| formula | space group | system | functional | result |
|---|---|---|---|---|
| CaLa₂Zn | P4/mmm | -0.8% biaxial strain in the (100) plane | PET-OMat-S (machine-learned potential) | strain energy 0.559 meV per atom; mean in-plane stress (negative in compression) -0.336 GPa |
| K₂Li₂ThO₄ | C2/m | -2.25% biaxial strain in the (001) plane, other dimensions held | r²SCAN | strain energy 7.619 meV per atom; mean in-plane stress (negative in compression) -3.584 GPa |
| ZrAuAl | F4̄3m | +2% biaxial strain in the (001) plane | EAM (force field) | strain energy 0.512 meV per atom; mean in-plane stress (negative in compression) 0.287 GPa |
| B-V2O5 | C2/c | +4.5% biaxial strain in the (010) plane, other dimensions held | PBEsol | strain energy 38.67 meV per atom; mean in-plane stress (negative in compression) 12.04 GPa |
| Mg₃HgSe₄ | P4̄3m | +1.6% biaxial strain in the (111) plane | PET-MAD-S 1.6 (machine-learned potential) | strain energy 3.755 meV per atom; mean in-plane stress (negative in compression) 1.361 GPa |
| SrTiSi₂O₇ | Cmcm | -0.75% uniaxial strain along [001] | r²SCAN | strain energy 0.582 meV per atom; stress along the uniaxial loading direction (positive for tension) -1.997 GPa |
| CoSn₂ | I4/mcm | +2.4% uniaxial strain along [100], other dimensions held | PET-OMat-S (machine-learned potential) | strain energy 5.876 meV per atom; stress along the uniaxial loading direction (positive for tension) 4.083 GPa |
| KGeO₆I | P312 | +2.4% uniaxial strain along [1-100] | PBEsol | strain energy 3.762 meV per atom; stress along the uniaxial loading direction (positive for tension) 3.416 GPa |
| Pb₃CdS₂Se₂ | R3m | -3% uniaxial strain along [11-20] | PBEsol | strain energy 4.190 meV per atom; stress along the uniaxial loading direction (positive for tension) -1.774 GPa |
| WNi₆Zn | P4/mmm | +1% biaxial strain in the (001) plane | PET-OMat-S (machine-learned potential) | strain energy 1.793 meV per atom; mean in-plane stress (negative in compression) 2.408 GPa |
| Rb₄Li₂BiSb | Amm2 | -1.5% uniaxial strain along [001] | PBEsol | strain energy 0.465 meV per atom; stress along the uniaxial loading direction (positive for tension) -0.253 GPa |
| SrPb₃S₄ | R3̄m | +1% uniaxial strain along [1-100] | r²SCAN | strain energy 0.548 meV per atom; stress along the uniaxial loading direction (positive for tension) 0.657 GPa |
| hexagonal diamond Si | - | +3% biaxial strain in the (10-10) plane | modified Tersoff (force field) | strain energy 23.05 meV per atom; mean in-plane stress (negative in compression) 5.785 GPa |
| HgZn₄Te₅ | R3m | +1.5% uniaxial strain along [1-100] | PBEsol | strain energy 1.168 meV per atom; stress along the uniaxial loading direction (positive for tension) 0.860 GPa |
| Ga₂SeS | R3m | -1% uniaxial strain along [1-100] | rVV10 | strain energy 0.645 meV per atom; stress along the uniaxial loading direction (positive for tension) -0.864 GPa |
| SnTe | R-3m | +1.5% biaxial strain in the (0001) plane, other dimensions held | optB88-vdW | strain energy 3.740 meV per atom; mean in-plane stress (negative in compression) 1.075 GPa |